According to a device simulation on DFT inputs, BiSbS3 in Pnma (wavelength: 980, thickness: 1500, diameter: 30, bias: 3, gap: HSE06, bands: hse06, hole mobility: 5.2) (remark: with an input set by hand) has a mobility μp of holes in the photodiode material of 5.2 cm²/(V s). According to AMSET (on r²SCAN's bands), pyrite-type GeO2 (wavelength: 248, thickness: 2000, diameter: 50, bias: 3, gap: HSE06, bands: semilocal, electron mobility: 190) (remark: with an input set by hand) has a mobility μp of holes in the photodiode material of 10.8 cm²/(V s). At the AMSET (on r²SCAN+U's bands) level, RaNiS2 in Cmcm, No. 63 (wavelength: 430, thickness: 400, diameter: 20, bias: 0.8, gap: HSE06, bands: semilocal, electron mobility: 26) (remark: with an input set by hand) shows a mobility μp of holes in the photodiode material of 1.4 cm²/(V s). At the a device simulation on DFT inputs level, ordered Ge0.5Si0.5O2 in P3121, No. 152 (wavelength: 193, thickness: 2000, diameter: 80, bias: 5, gap: HSE06, bands: semilocal, hole mobility: 0.7, shift: -0.81) (remark: with an input set by hand) shows a mobility μp of holes in the photodiode material of 0.7 cm²/(V s). According to AMSET (on r²SCAN's bands), wurtzite-derived ZnSiN2 (wavelength: 248, thickness: 2000, diameter: 80, bias: 5, gap: HSE06, bands: semilocal, electron mobility: 10000) (remark: with an input set by hand) has a mobility μp of holes in the photodiode material of 40.2 cm²/(V s). According to a device simulation on DFT inputs, monoclinic Li2SnO3 in C2/c (wavelength: 193, thickness: 2000, diameter: 50, bias: 3, gap: HSE06, bands: semilocal, hole mobility: 1, permittivity: 7.5, shift: 1) (remark: with an input set by hand) has a mobility μp of holes in the photodiode material of 1.0 cm²/(V s). According to AMSET (on HSE06's bands), InGeSe in R-3m, No. 166 (wavelength: 850, thickness: 600, diameter: 5, bias: 1.2, gap: HSE06, bands: hse06, electron mobility: 270) (remark: with an input set by hand) has a mobility μp of holes in the photodiode material of 317.1 cm²/(V s). According to a device simulation on DFT inputs, Mg2ZnTe3 in Cc, No. 9 (wavelength: 355, thickness: 2000, diameter: 80, bias: 5, gap: HSE06, bands: semilocal, hole mobility: 270) (remark: with an input set by hand) has a mobility μp of holes in the photodiode material of 270.0 cm²/(V s).